DFT results

Within PBEsol, orthorhombic PdSi(001) (slab thickness = 9.1 Å) is found to have an E_surf of 1.81 J m-2.
cotunnite (PbCl2) was studied in HSE06@PBE, where its calculated energy gap equals 4.76 eV. Experiment gives it a band gap of 4.86 eV (orthorhombic, 5 K, from n=1 and n=2 excitons, assumed hydrogenic, exciton series).
In2AsBi (P4mm) was studied in r2SCAN, where its calculated energy gap equals 0.00 eV.
The (110) surface of B2 MgLa (Pm-3m) (14.0 Å film) was studied in r2SCAN, where its electron work function equals 3.28 eV.